First-principles data

PBE0-D3(BJ)//ωB97X-D3(BJ) gives the gas-phase dissociative electron attachment e⁻ + Sn(NMe2)4 → Sn(NMe2)3⁻ + NMe2 (remark: not checked against measurements) a thermochemical threshold energy at 0 K of 0.05 eV. CCSD(T)//ωB97X-D3(BJ) gives the gas-phase DEA reaction PbCl$_{3}$ + e⁻ → PbCl$_{2}$⁻ + Cl (remark: not checked against measurements) a thermochemical threshold energy at 0 K of -0.79 eV. ωB97M-V//ωB97X-D3(BJ) gives the gas-phase EI fragmentation pathway MoCl$_{5}$(SH) + e⁻ → [MoCl$_{5}$]⁺ + SH + 2e⁻ (remark: not checked against measurements) a thermochemical threshold energy at 0 K of 9.91 eV. ωB97M-V//ωB97X-D3(BJ) gives the gas-phase dissociative electron attachment e⁻ + Si(OH)(OtBu)3 → Si(OH)(OtBu)2⁻ + OtBu (remark: not checked against measurements) a thermochemical threshold energy at 0 K of 4.09 eV.